r2SCAN predicts that V3Rh on a ZnO (10-10) substrate has an energy per unit interface area of 1.34 J m⁻².
r2SCAN gives Dy on a 6H-SiC (000-1) substrate an energy per unit interface area of 0.70 J m⁻².
r2SCAN gives ZrPd3 on 6H-SiC(000-1) an energy per unit interface area of 1.44 J m⁻².
r2SCAN gives Pt2Ga3 on In2AsP(110) an energy per unit interface area of 0.63 J m⁻².
r2SCAN predicts that ScIr on a GaAs (001) substrate has an energy per unit interface area of 0.38 J m⁻².
r2SCAN predicts that ZrGe2 on a CdS (000-1) substrate has an energy per unit interface area of -1.04 J m⁻².
r2SCAN predicts that Zr2Pd on a SiGe (001) substrate has an energy per unit interface area of -0.82 J m⁻².
r2SCAN gives Zn on ZnO(000-1) an energy per unit interface area of 0.67 J m⁻².
r2SCAN predicts that Ni2Ga3 on a GaAs (001) substrate has an energy per unit interface area of 1.10 J m⁻².
r2SCAN predicts that La4Rh3 on an In2AsP (110) substrate has an energy per unit interface area of -1.64 J m⁻².
r2SCAN gives Sr on an AlP (001) substrate an energy per unit interface area of -1.12 J m⁻².
r2SCAN predicts that TaMoN on an InAlP2 (001) substrate has an energy per unit interface area of 0.32 J m⁻².
r2SCAN gives YSi on a Si (001) substrate, with Mo segregated at the interface an energy per unit interface area of 0.87 J m⁻².
r2SCAN gives V3Ir on an InGaAs2 (110) substrate an energy per unit interface area of 1.26 J m⁻².
r2SCAN gives C49-TiSi2 on a Si (111) substrate, with H segregated at the interface an energy per unit interface area of 1.35 J m⁻².
r2SCAN gives BaSi on a Si (001) substrate, with Se segregated at the interface an energy per unit interface area of -0.19 J m⁻².
r2SCAN predicts that Ti5Si3 on a Si (111) substrate, with Sb segregated at the interface has an energy per unit interface area of 1.17 J m⁻².
r2SCAN gives AuGa on β-Ga2O3(-201) an energy per unit interface area of 0.97 J m⁻².
r2SCAN gives Pt2Si on Si(001), with segregated Mg an energy per unit interface area of 0.44 J m⁻².
r2SCAN predicts that RhPb2 on an AlN (000-1) substrate has an energy per unit interface area of 2.04 J m⁻².
r2SCAN gives TiAl2 on a β-Ga2O3 (010) substrate an energy per unit interface area of 0.28 J m⁻².
r2SCAN predicts that AuIn2 on an AlGaN2 (10-10) substrate has an energy per unit interface area of 1.70 J m⁻².
r2SCAN gives ZrGa2 on a Si (001) substrate an energy per unit interface area of 0.95 J m⁻².
r2SCAN gives Ru2Si on an AlN (0001) substrate an energy per unit interface area of 2.39 J m⁻².